Relaxed structures from a DFT study of these cases, among others:
- the reaction HBr(g) → HBr(surface, split or whole) on initially bare Si(100), with buckled dimers (p(2×2)), after adsorbing 0.8 HBr per nm²
- the removal of one surface atom as SiBr(g) on initially bare Si(100), with buckled dimers (p(2×2)), after adsorbing 0.8 HBr per nm²
- the removal of one surface atom as Si(g) on bare Si(100), with buckled dimers (p(2×2))
- the reaction HBr(g) → HBr(surface, split or whole) on initially bare Si(100), with buckled dimers (p(2×2)), after adsorbing 1.7 HBr per nm²
- the removal of one surface atom as SiBr(g) on initially bare Si(100), with buckled dimers (p(2×2)), after adsorbing 1.7 HBr per nm²
- the removal of one surface atom as SiBr2(g) on initially bare Si(100), with buckled dimers (p(2×2)), after adsorbing 1.7 HBr per nm²
- the reaction HBr(g) → HBr(surface, split or whole) on initially bare Si(100), with buckled dimers (p(2×2)), after adsorbing 3.4 HBr per nm²
- the removal of one surface atom as SiBr(g) on initially bare Si(100), with buckled dimers (p(2×2)), after adsorbing 3.4 HBr per nm²

They can include metastable forms and reference structures, such as a clean host or a free molecule. Learned potentials proposed many of the starting structures, and made any amorphous part.

The surface at one coverage (BrH17Si56), relaxed in r2SCAN+rVV10 with the first 32 atoms held:
74
Lattice="10.8715 0 0 0 10.8715 0 0 0 29" pbc="T T F"
H 0.814 0.797 2.007
H 6.227 0.815 2
H 1.92 1.904 2.007
H 7.338 1.927 2
H 3.515 3.532 2.007
H 8.969 3.509 2
H 4.622 4.638 2.007
H 10.08 4.62 2
H 6.25 6.233 2.007
H 0.791 6.251 2
H 7.356 7.339 2.007
H 1.903 7.362 2
H 3.533 8.945 2
H 8.951 8.968 2.007
H 4.644 10.056 2
H 10.057 10.074 2.007
Si 0 0 2.929
Si 5.436 0 2.929
Si 2.718 2.718 2.929
Si 8.154 2.718 2.929
Si 0 5.436 2.929
Si 5.436 5.436 2.929
Si 2.718 8.154 2.929
Si 8.154 8.154 2.929
Si 4.077 1.359 4.287
Si 9.513 1.359 4.287
Si 1.359 4.077 4.287
Si 6.795 4.077 4.287
Si 4.077 6.795 4.287
Si 9.513 6.795 4.287
Si 1.359 9.513 4.287
Si 6.795 9.513 4.287
Si 8.143 0.009 5.645
Si 5.474 2.675 5.645
Si 10.828 2.762 5.638
Si 2.708 5.446 5.645
Si 8.162 5.428 5.648
Si 0.042 8.115 5.646
Si 5.39 8.199 5.642
Si 2.737 10.853 5.642
Si 1.343 1.376 6.885
Si 4.09 4.056 6.913
Si 6.769 6.82 6.907
Si 9.533 9.498 6.914
Si 6.808 1.334 7.094
Si 9.495 4.095 7.096
Si 1.384 6.781 7.094
Si 4.062 9.527 7.107
Si 2.73 2.685 8.22
Si 5.436 5.434 8.237
Si 8.154 8.152 8.239
Si 0.033 10.861 8.218
Si 5.441 -0.001 8.516
Si 8.143 2.72 8.493
Si 10.87 5.446 8.494
Si 2.719 8.149 8.515
Si 9.615 1.308 9.719
Si 4.045 1.485 9.748
Si 1.409 3.974 9.721
Si 1.236 9.547 9.747
Si 6.649 4.073 9.766
Si 4.233 6.799 9.778
Si 9.518 6.941 9.769
Si 6.787 9.356 9.781
Si 3.48 4.718 10.496
Si 7.461 6.131 10.503
Si 8.869 10.109 10.498
Si 2.259 0.461 10.898
Si 0.554 2.162 10.966
Si 5.008 3.118 11.2
Si 5.886 7.7 11.23
Si 10.473 8.585 11.197
H 0.178 2.538 12.357
Br 2.84 10.748 12.988

The surface at one coverage (Br2H18Si56), relaxed in r2SCAN+rVV10 with the first 32 atoms held:
76
Lattice="10.8715 0 0 0 10.8715 0 0 0 29" pbc="T T F"
H 0.814 0.797 2.007
H 6.227 0.815 2
H 1.92 1.904 2.007
H 7.338 1.927 2
H 3.515 3.532 2.007
H 8.969 3.509 2
H 4.622 4.638 2.007
H 10.08 4.62 2
H 6.25 6.233 2.007
H 0.791 6.251 2
H 7.356 7.339 2.007
H 1.903 7.362 2
H 3.533 8.945 2
H 8.951 8.968 2.007
H 4.644 10.056 2
H 10.057 10.074 2.007
Si 0 0 2.929
Si 5.436 0 2.929
Si 2.718 2.718 2.929
Si 8.154 2.718 2.929
Si 0 5.436 2.929
Si 5.436 5.436 2.929
Si 2.718 8.154 2.929
Si 8.154 8.154 2.929
Si 4.077 1.359 4.287
Si 9.513 1.359 4.287
Si 1.359 4.077 4.287
Si 6.795 4.077 4.287
Si 4.077 6.795 4.287
Si 9.513 6.795 4.287
Si 1.359 9.513 4.287
Si 6.795 9.513 4.287
Si 8.124 0.035 5.642
Si 5.45 2.705 5.646
Si 10.848 2.741 5.643
Si 8.189 5.404 5.646
Si 2.683 5.467 5.646
Si 0.024 8.131 5.642
Si 5.422 8.166 5.646
Si 2.747 10.836 5.642
Si 1.359 1.346 6.9
Si 4.059 4.086 6.92
Si 6.812 6.785 6.92
Si 9.513 9.526 6.9
Si 6.789 1.377 7.087
Si 9.526 4.075 7.1
Si 1.345 6.797 7.1
Si 4.082 9.494 7.087
Si 0 0 8.224
Si 2.686 2.726 8.227
Si 8.186 8.146 8.225
Si 5.436 5.435 8.251
Si 5.436 0 8.473
Si 8.146 2.73 8.5
Si 0 5.436 8.52
Si 2.726 8.141 8.501
Si 9.58 1.279 9.717
Si 3.978 1.404 9.72
Si 6.894 9.467 9.718
Si 1.291 9.593 9.718
Si 1.486 4.04 9.757
Si 6.806 4.231 9.786
Si 4.064 6.638 9.787
Si 9.386 6.833 9.755
Si 4.727 3.47 10.503
Si 6.145 7.4 10.5
Si 0.497 2.237 10.91
Si 10.374 8.635 10.91
Si 2.183 0.517 10.962
Si 8.688 10.355 10.961
Si 3.121 4.99 11.211
Si 7.751 5.881 11.208
H 2.563 0.161 12.358
H 8.305 10.713 12.355
Br 10.745 2.795 12.993
Br 0.128 8.074 12.992

The surface at one coverage (Br4H20Si56), relaxed in r2SCAN+rVV10 with the first 32 atoms held:
80
Lattice="10.8715 0 0 0 10.8715 0 0 0 29" pbc="T T F"
H 0.814 0.797 2.007
H 6.227 0.815 2
H 1.92 1.904 2.007
H 7.338 1.927 2
H 3.515 3.532 2.007
H 8.969 3.509 2
H 4.622 4.638 2.007
H 10.08 4.62 2
H 6.25 6.233 2.007
H 0.791 6.251 2
H 7.356 7.339 2.007
H 1.903 7.362 2
H 3.533 8.945 2
H 8.951 8.968 2.007
H 4.644 10.056 2
H 10.057 10.074 2.007
Si 0 0 2.929
Si 5.436 0 2.929
Si 2.718 2.718 2.929
Si 8.154 2.718 2.929
Si 0 5.436 2.929
Si 5.436 5.436 2.929
Si 2.718 8.154 2.929
Si 8.154 8.154 2.929
Si 4.077 1.359 4.287
Si 9.513 1.359 4.287
Si 1.359 4.077 4.287
Si 6.795 4.077 4.287
Si 4.077 6.795 4.287
Si 9.513 6.795 4.287
Si 1.359 9.513 4.287
Si 6.795 9.513 4.287
Si 8.133 0.02 5.643
Si 5.462 2.692 5.645
Si 10.845 2.744 5.645
Si 8.174 5.416 5.643
Si 2.697 5.456 5.643
Si 0.026 8.128 5.645
Si 5.409 8.18 5.645
Si 2.738 10.851 5.643
Si 1.357 1.361 6.917
Si 4.079 4.075 6.917
Si 6.793 6.797 6.917
Si 9.515 9.511 6.917
Si 6.799 1.355 7.084
Si 9.509 4.081 7.084
Si 1.363 6.791 7.084
Si 4.073 9.517 7.084
Si 0 0.001 8.234
Si 2.718 2.719 8.234
Si 5.436 5.436 8.234
Si 8.153 8.154 8.234
Si 5.436 0 8.483
Si 8.154 2.719 8.483
Si 0 5.436 8.483
Si 2.718 8.154 8.483
Si 9.595 1.295 9.724
Si 4.012 1.442 9.723
Si 1.424 3.995 9.724
Si 6.713 4.142 9.723
Si 4.159 6.731 9.724
Si 9.448 6.878 9.723
Si 6.86 9.431 9.724
Si 1.277 9.578 9.723
Si 2.21 0.509 10.915
Si 3.226 4.928 10.915
Si 7.646 5.945 10.915
Si 8.662 10.364 10.915
Si 0.504 2.215 10.965
Si 4.932 3.222 10.964
Si 5.939 7.651 10.965
Si 10.368 8.658 10.964
H 0.143 2.575 12.363
H 5.293 2.86 12.362
H 5.579 8.011 12.363
H 10.729 8.296 12.362
Br 8.049 0.105 12.985
Br 8.261 5.332 12.984
Br 2.614 5.541 12.985
Br 2.825 10.768 12.984

The surface at one coverage (Br6H22Si56), relaxed in r2SCAN+rVV10 with the first 32 atoms held:
84
Lattice="10.8715 0 0 0 10.8715 0 0 0 29" pbc="T T F"
H 0.814 0.797 2.007
H 6.227 0.815 2
H 1.92 1.904 2.007
H 7.338 1.927 2
H 3.515 3.532 2.007
H 8.969 3.509 2
H 4.622 4.638 2.007
H 10.08 4.62 2
H 6.25 6.233 2.007
H 0.791 6.251 2
H 7.356 7.339 2.007
H 1.903 7.362 2
H 3.533 8.945 2
H 8.951 8.968 2.007
H 4.644 10.056 2
H 10.057 10.074 2.007
Si 0 0 2.929
Si 5.436 0 2.929
Si 2.718 2.718 2.929
Si 8.154 2.718 2.929
Si 0 5.436 2.929
Si 5.436 5.436 2.929
Si 2.718 8.154 2.929
Si 8.154 8.154 2.929
Si 4.077 1.359 4.287
Si 9.513 1.359 4.287
Si 1.359 4.077 4.287
Si 6.795 4.077 4.287
Si 4.077 6.795 4.287
Si 9.513 6.795 4.287
Si 1.359 9.513 4.287
Si 6.795 9.513 4.287
Si 8.15 0.016 5.644
Si 5.436 2.709 5.642
Si 10.851 2.728 5.647
Si 2.704 5.441 5.645
Si 8.167 5.431 5.645
Si 0.02 8.145 5.647
Si 5.435 8.164 5.642
Si 2.721 10.857 5.644
Si 1.33 1.336 6.962
Si 6.789 1.365 7.026
Si 4.053 4.061 6.97
Si 9.509 4.082 7.045
Si 1.362 6.79 7.045
Si 6.819 6.812 6.97
Si 4.082 9.508 7.026
Si 9.542 9.537 6.962
Si 2.676 2.678 8.299
Si 5.435 5.437 8.268
Si 8.195 8.195 8.299
Si -0.001 0.001 8.363
Si 5.435 0.001 8.394
Si 8.125 2.734 8.409
Si -0.001 5.436 8.429
Si 2.745 8.138 8.409
Si 9.491 1.335 9.719
Si 4.044 1.389 9.698
Si 1.409 4.034 9.742
Si 6.735 4.139 9.739
Si 4.135 6.734 9.739
Si 9.462 6.839 9.742
Si 1.379 9.538 9.719
Si 6.827 9.484 9.698
Si 4.928 3.196 10.928
Si 5.943 7.676 10.928
Si 10.596 2.964 10.991
Si 3.231 4.921 10.951
Si 7.639 5.952 10.951
Si 0.275 7.909 10.991
Si 8.092 0.027 11.064
H 9.586 4.05 11.094
H 1.285 6.823 11.093
Si 2.779 10.845 11.064
H 7.162 0.932 11.787
H 3.709 9.94 11.786
H 1.983 0.748 12.044
H 8.888 10.124 12.043
Br 0.077 2.392 13.115
Br 5.307 2.618 13.054
Br 2.755 5.405 13.077
Br 8.117 5.468 13.076
Br 5.565 8.255 13.054
Br 10.793 8.479 13.115

The surface at one coverage (Br6H22Si56), relaxed in r2SCAN+rVV10 with the first 32 atoms held:
84
Lattice="10.8715 0 0 0 10.8715 0 0 0 29" pbc="T T F"
H 0.814 0.797 2.007
H 6.227 0.815 2
H 1.92 1.904 2.007
H 7.338 1.927 2
H 3.515 3.532 2.007
H 8.969 3.509 2
H 4.622 4.638 2.007
H 10.08 4.62 2
H 6.25 6.233 2.007
H 0.791 6.251 2
H 7.356 7.339 2.007
H 1.903 7.362 2
H 3.533 8.945 2
H 8.951 8.968 2.007
H 4.644 10.056 2
H 10.057 10.074 2.007
Si 0 0 2.929
Si 5.436 0 2.929
Si 2.718 2.718 2.929
Si 8.154 2.718 2.929
Si 0 5.436 2.929
Si 5.436 5.436 2.929
Si 2.718 8.154 2.929
Si 8.154 8.154 2.929
Si 4.077 1.359 4.287
Si 9.513 1.359 4.287
Si 1.359 4.077 4.287
Si 6.795 4.077 4.287
Si 4.077 6.795 4.287
Si 9.513 6.795 4.287
Si 1.359 9.513 4.287
Si 6.795 9.513 4.287
Si 8.129 0.022 5.642
Si 5.455 2.695 5.649
Si 10.867 2.733 5.646
Si 8.156 5.423 5.644
Si 2.696 5.456 5.649
Si 0.031 8.124 5.643
Si 5.417 8.165 5.645
Si 2.734 10.867 5.648
Si 4.073 4.077 6.935
Si 9.517 9.508 6.906
Si 1.388 1.385 6.967
Si 9.511 4.078 7.039
Si 6.77 6.778 6.959
Si 6.785 1.351 7.084
Si 1.369 6.795 7.091
Si 4.077 9.515 7.052
Si 8.154 8.159 8.232
Si 0.002 10.867 8.227
Si 2.757 2.75 8.323
Si 5.394 5.416 8.301
Si 8.167 2.725 8.44
Si 10.844 5.429 8.448
Si 2.733 8.186 8.47
Si 5.423 10.844 8.476
Si 9.548 1.258 9.692
Si 1.32 3.977 9.725
Si 6.761 4.143 9.716
Si 4.188 6.827 9.747
Si 9.435 6.859 9.704
Si 6.894 9.452 9.731
Si 1.294 9.597 9.723
Si 4.014 1.38 9.773
H 2.08 4.751 10.736
H 3.398 6.037 10.718
Si 0.437 2.171 10.91
Si 10.362 8.656 10.906
Si 2.174 0.505 10.987
Si 5.519 2.663 11.04
Si 7.685 5.92 10.961
Si 6.018 7.66 10.958
Si 8.668 10.366 10.951
H 6.508 1.76 11.691
H 8.08 5.533 12.341
H 2.448 0.14 12.401
H 8.341 10.731 12.356
Br 4.446 3.731 12.689
Br 10.68 2.795 12.972
Br 0.026 8.063 13.001
Si 5.5 8.257 13.165
Br 5.243 10.46 13.341
Br 3.619 7.313 13.844
Br 7.146 7.696 14.534

The surface at one coverage (Br8H24Si56), relaxed in r2SCAN+rVV10 with the first 32 atoms held:
88
Lattice="10.8715 0 0 0 10.8715 0 0 0 29" pbc="T T F"
H 0.814 0.797 2.007
H 6.227 0.815 2
H 1.92 1.904 2.007
H 7.338 1.927 2
H 3.515 3.532 2.007
H 8.969 3.509 2
H 4.622 4.638 2.007
H 10.08 4.62 2
H 6.25 6.233 2.007
H 0.791 6.251 2
H 7.356 7.339 2.007
H 1.903 7.362 2
H 3.533 8.945 2
H 8.951 8.968 2.007
H 4.644 10.056 2
H 10.057 10.074 2.007
Si 0 0 2.929
Si 5.436 0 2.929
Si 2.718 2.718 2.929
Si 8.154 2.718 2.929
Si 0 5.436 2.929
Si 5.436 5.436 2.929
Si 2.718 8.154 2.929
Si 8.154 8.154 2.929
Si 4.077 1.359 4.287
Si 9.513 1.359 4.287
Si 1.359 4.077 4.287
Si 6.795 4.077 4.287
Si 4.077 6.795 4.287
Si 9.513 6.795 4.287
Si 1.359 9.513 4.287
Si 6.795 9.513 4.287
Si 8.147 0.009 5.638
Si 10.843 2.745 5.641
Si 2.711 5.445 5.639
Si 8.179 5.41 5.647
Si 5.407 8.18 5.641
Si 2.744 10.846 5.647
Si 5.446 2.708 5.656
Si 0.01 8.144 5.656
Si 1.353 1.359 6.907
Si 6.789 6.795 6.907
Si 6.809 1.352 7.043
Si 4.067 4.084 6.972
Si 1.373 6.788 7.043
Si 9.503 9.52 6.972
Si 9.515 4.074 7.093
Si 4.08 9.51 7.093
Si 0.021 0.029 8.269
Si 2.677 2.699 8.266
Si 5.456 5.465 8.269
Si 8.113 8.134 8.266
Si 5.474 0.007 8.454
Si 8.152 2.683 8.467
Si 0.038 5.443 8.454
Si 2.716 8.12 8.467
Si 4.07 1.462 9.669
Si 6.684 4.075 9.689
Si 9.505 6.897 9.669
Si 1.248 9.512 9.69
Si 9.577 1.279 9.758
Si 1.433 4.024 9.755
Si 4.141 6.715 9.757
Si 6.87 9.459 9.755
H 3.224 0.699 10.606
H 7.417 4.932 10.642
H 8.659 6.136 10.608
H 1.98 10.368 10.645
Si 4.93 3.204 10.935
Si 10.366 8.639 10.935
Si 3.218 4.936 10.996
Si 8.655 10.371 10.997
Si 0.102 2.622 11.111
Si 5.537 8.057 11.111
Br 9.611 3.927 12.345
H 2.785 5.369 12.342
Br 4.179 9.367 12.345
H 8.221 10.806 12.342
H 2.284 0.607 12.596
H 7.704 6.026 12.597
Si 1.212 1.569 12.919
Br 5.702 2.377 12.868
Si 6.642 6.999 12.919
Br 0.272 7.806 12.864
Br 10.568 0.498 14.127
Br 5.12 5.945 14.134
Br 2.108 3.142 14.194
Br 7.556 8.568 14.188

The surface at one coverage (Br8H24Si56), relaxed in r2SCAN+rVV10 with the first 32 atoms held:
88
Lattice="10.8715 0 0 0 10.8715 0 0 0 29" pbc="T T F"
H 0.814 0.797 2.007
H 6.227 0.815 2
H 1.92 1.904 2.007
H 7.338 1.927 2
H 3.515 3.532 2.007
H 8.969 3.509 2
H 4.622 4.638 2.007
H 10.08 4.62 2
H 6.25 6.233 2.007
H 0.791 6.251 2
H 7.356 7.339 2.007
H 1.903 7.362 2
H 3.533 8.945 2
H 8.951 8.968 2.007
H 4.644 10.056 2
H 10.057 10.074 2.007
Si 0 0 2.929
Si 5.436 0 2.929
Si 2.718 2.718 2.929
Si 8.154 2.718 2.929
Si 0 5.436 2.929
Si 5.436 5.436 2.929
Si 2.718 8.154 2.929
Si 8.154 8.154 2.929
Si 4.077 1.359 4.287
Si 9.513 1.359 4.287
Si 1.359 4.077 4.287
Si 6.795 4.077 4.287
Si 4.077 6.795 4.287
Si 9.513 6.795 4.287
Si 1.359 9.513 4.287
Si 6.795 9.513 4.287
Si 2.719 0.015 5.645
Si 8.135 0.017 5.643
Si 8.154 5.437 5.641
Si 2.69 5.453 5.641
Si 5.423 8.173 5.639
Si 0.006 2.719 5.651
Si 5.464 2.681 5.652
Si 0.022 8.122 5.652
Si 4.064 4.063 6.913
Si 9.514 9.516 6.928
Si 1.386 1.381 7.016
Si 9.507 4.069 7.008
Si 6.798 6.821 6.966
Si 4.069 9.534 7.014
Si 6.805 1.338 7.094
Si 1.355 6.773 7.09
Si 5.398 5.424 8.224
Si 8.168 8.194 8.301
Si 0.002 10.837 8.279
Si 8.203 2.722 8.433
Si 2.766 2.774 8.363
Si 10.82 5.385 8.443
Si 2.738 8.193 8.407
Si 5.41 10.836 8.461
Si 6.766 4.162 9.628
Si 9.628 1.321 9.721
Si 4.144 6.787 9.65
Si 9.439 6.825 9.71
Si 1.316 9.535 9.727
Si 4.044 1.381 9.783
Si 1.306 3.976 9.784
Si 6.755 9.385 9.765
H 3.258 5.989 10.514
H 8.841 0.419 10.58
H 7.529 10.173 10.749
H 1.983 4.85 10.764
Si 7.638 5.911 10.919
Si 2.245 0.431 10.976
Si 0.535 2.127 11.008
Si 5.454 2.828 11.003
Si 5.903 7.565 10.962
Si 10.722 8.249 11.046
H 9.79 9.172 11.751
H 0.575 7.446 12.064
Br 6.991 1.872 12.308
H 7.969 5.497 12.301
H 2.6 0.033 12.365
Br 4.27 4.101 12.401
Si 5.222 7.925 13.192
Si 0.11 2.337 13.309
Br 3.058 7.47 13.422
Br 9.887 4.187 13.836
Br 5.486 10.029 13.806
Br 9.818 0.548 13.941
Br 1.948 2.309 14.541
Br 6.355 6.668 14.624
